At the PBEsol level, TiNb3C4 (Cmmm) shows a phonon-limited resistivity at 300 K of 17.5 μΩ cm.

According to PBEsol, V6GaC4 (Cmcm) has a phonon-limited resistivity at 300 K of 46.6 μΩ cm.

At the r2SCAN level, PrSn2 (Cmmm) shows a phonon-limited resistivity at 300 K of 30.3 μΩ cm.

According to r2SCAN, Hf4C3N (R-3m) has a phonon-limited resistivity at 300 K of 13.4 μΩ cm.

In experiments on Ti2AlC (P63/mmc), the resistivity is 36 μΩ cm (211 MAX phase, 300 K). According to r2SCAN, Ti2AlC MAX phase has a phonon-limited resistivity at 300 K of 11.1 μΩ cm.

According to r2SCAN, La3Cu2Ge4 (C2/m) has a phonon-limited resistivity at 300 K of 68.7 μΩ cm.

According to r2SCAN, NaCu4S4 (P-3m1) has a phonon-limited resistivity at 300 K of 28.4 μΩ cm.

According to r2SCAN, moncheite (platinum ditelluride) (remark: relaxed again to a c axis 7% longer than its try's) has a phonon-limited resistivity at 300 K of 33.2 μΩ cm.

At the r2SCAN level, Sc3Cu4Ge4 (Immm) shows a phonon-limited resistivity at 300 K of 19.8 μΩ cm.

At the PBEsol level, L12 Ni3Ge shows a phonon-limited resistivity at 300 K of 36.2 μΩ cm.

According to r2SCAN, antiperovskite Ti3InC (Pm-3m) has a phonon-limited resistivity at 300 K of 43.1 μΩ cm.

At the r2SCAN level, Li2In5 (C2/m) shows a phonon-limited resistivity at 300 K of 16.0 μΩ cm.

According to r2SCAN, Cu2Te2Se (P-1) has a phonon-limited resistivity at 300 K of 136.6 μΩ cm.

According to r2SCAN, Zr3Nb2Ge3 (P6_3/mcm) has a phonon-limited resistivity at 300 K of 61.7 μΩ cm.

At the r2SCAN level, Sc4TaN5 (I4/m) shows a phonon-limited resistivity at 300 K of 22.6 μΩ cm.

At the r2SCAN level, Hf2Pd3Cu (P4mm) shows a phonon-limited resistivity at 300 K of 10.2 μΩ cm.